Simulation summary

* Cu₂BaO₃ (Cmmm): GGA-PBEsol ΔHf -1.3 eV atom⁻¹
* Sc₂S₂Te (Immm), +4.5% isotropic strain within the (100) plane: HSE calculated bandgap energy 1.4 eV
* Nb₂Ti (I4/mmm): r²SCAN volume per atom 18 A^3/atom
* monoclinic nickel diphosphide (C2/c), +3% isotropic strain within the (010) plane: r²SCAN lowest Γ-point phonon frequency excluding acoustic modes (imaginary reported as negative) 122.5 cm^-1